DFT results

## V2RhPt3 (Pmm2), (110) surface, 8.7 Å film
r2SCAN+SOC results
specific surface energy: 2.21 J/m2

## tetragonal Ni₂CuIn(100) surface (I4̄m2), film 9.3 angstroms in thickness
PBEsol results
specific surface energy: 1.74 J/m2

## trigonal Sc₂O(112̄0) surface (P3̄m1), film 6.4 angstroms in thickness
HSE06 results
remark: doubtful: it includes the strain energy of another functional's geometry
specific surface energy: 1.14 J/m2

## tetragonal V₅Cr₄(110) surface (I4/mmm), film 18.4 angstroms in thickness
mBEEF results
remark: doubtful: it includes the strain energy of another functional's geometry
specific surface energy: 2.91 J/m2

## tetragonal Ta₂Al(001) surface (I4₁/amd), film 19.4 angstroms in thickness
HSE06 results
remark: doubtful: it includes the strain energy of another functional's geometry
specific surface energy: 2.29 J/m2

## orthorhombic Ba₆Mg₅Ag(100) surface (Cmmm), film 9.0 angstroms in thickness
PBEsol results
specific surface energy: 0.48 J/m2

## InAl2P2As (Cm), (010) surface, 10.0 Å film
LDA results
remark: doubtful: it includes the strain energy of another functional's geometry
specific surface energy: 0.90 J/m2

## monoclinic Y₄CuIn(010) surface (P2₁/m), film 10.4 angstroms in thickness
PET-MAD-S 1.6 (machine-learned potential) results
specific surface energy: 1.18 J/m2

## Mn4FeNi5 (P4/mmm), (110) surface, 7.7 Å film
PET-OMat-S (machine-learned potential) results
specific surface energy: 1.90 J/m2

## Fr4RbBr5 (Immm), (001) surface, 12.8 Å film
optPBE-vdW results
remark: doubtful: it includes the strain energy of another functional's geometry
specific surface energy: 0.26 J/m2

## orthorhombic Fe₅PtPdNi₃(010) surface (Amm2), film 5.4 angstroms in thickness
SOGGA results
remark: doubtful: it includes the strain energy of another functional's geometry
specific surface energy: 2.70 J/m2

## tetragonal RhPdZnAl(110) surface (P4mm), film 10.7 angstroms in thickness
PBEsol results
specific surface energy: 1.73 J/m2

## pyrite-type PbO2 (Pa-3), (001) surface, 5.4 Å film
LDA results
remark: doubtful: it includes the strain energy of another functional's geometry
specific surface energy: 1.29 J/m2

## tetragonal Sc₅SiSe₄(100) surface (I4/m), film 12.8 angstroms in thickness
HSEsol results
remark: doubtful: it includes the strain energy of another functional's geometry
specific surface energy: 1.03 J/m2

## La4AgAl (P4/mmm), (101) surface, 10.9 Å film
WC results
remark: doubtful: it includes the strain energy of another functional's geometry
specific surface energy: 1.01 J/m2

## PtPdTe4 (C2/m), (110) surface, 11.9 Å film
PBEsol results
specific surface energy: 0.79 J/m2

## orthorhombic cadmium telluride (CdTe) (Pmmn), (001) surface, film 13.8 angstroms in thickness
r2SCAN+SOC results
remark: doubtful: it includes the strain energy of another functional's geometry
specific surface energy: 0.44 J/m2

## hexagonal SrHg₃(0001) surface (P6₃/mmc), film 10.2 angstroms in thickness
PET-OMat-S (machine-learned potential) results
specific surface energy: 0.38 J/m2

## trigonal LiBaInCl₆(112̄0) surface (P312), film 6.6 angstroms in thickness
HSE06 results
specific surface energy: 0.13 J/m2

## tetragonal CaSc₄Zn₅(110) surface (P4/mmm), film 4.7 angstroms in thickness
LDA results
remark: doubtful: it includes the strain energy of another functional's geometry
specific surface energy: 1.36 J/m2

## tetragonal BaMnP(100) surface (P4/nmm), film 5.7 angstroms in thickness
PBEsol results
specific surface energy: 1.09 J/m2

## hexagonal SrAuAs(112̄0) surface (P6̄m2), film 11.0 angstroms in thickness
PBEsol results
specific surface energy: 0.86 J/m2

## NiAs-type barium oxide(101̄0) surface, film 6.5 angstroms in thickness
rigid-ion Morse (force field) results
specific surface energy: 0.81 J/m2

## CaYIr (F-43m), (110) surface, 11.9 Å film
N12-SX results
remark: doubtful: it includes the strain energy of another functional's geometry
specific surface energy: 0.95 J/m2